First-principles data

Compound	Symmetry	Theory	ΔEf [eV per atom]
Hf2ZrSe6	P-31m	r2SCAN+D4	-1.56
cubic V6IrSn	Pm-3	r²SCAN	-0.29
orthorhombic ordered Ga0.5Al0.5P	Pmc21	r²SCAN	-0.62
Sr2NiTaO6	I4/m	r²SCAN	-2.75